Computed values

Task: estimate the r²SCAN on HSE06 geometries result for B on C's site next to N on C's site in 4H-SiC in P63mc (4H polytype, charge +1, spin 1/2, on the hexagonal site of C and the quasi-cubic site of C, about C1 symmetry, nucleus: C with 4 Si at 1.88 to 1.93 Å, 3.06 Å from the atom with the most spin) (remark: in a test radical the isotropic part was over 25% off the all-electron value).
Answer: A$_{iso}$(¹³C) 22.1 MHz and ¹³C anisotropic hyperfine parameter b (A∥ = a + 2b) 10.3 MHz